orthorhombic CaICl (calcium chloride iodide) [No. 62]
functional: r2SCAN+rVV10
enthalpy of formation: -2.31 eV per atom

triclinic Na₃NiO₃ [No. 2]
functional: r2SCAN+U
enthalpy of formation: -1.37 eV per atom